Task: estimate the PET-OMAD-S (machine-learned potential) result for SiC3 (P-4m2) (remark: doubtful: the cell and its end members may not have kept one structure).
Answer: mixing energy relative to C and Si in the Fd$\bar{3}$m structure 392.2 meV/atom